According to r²SCAN, Reuss's bound at 300 K, RuPdAs6 (Pn-3) has a r2SCAN-calculated K_Reuss at 300 K of 116.4 GPa.
According to DFT (r2SCAN), InO (indium monoxide) (I4/mmm, no. 139) has a volume per atom of 18.2 Å³ per atom.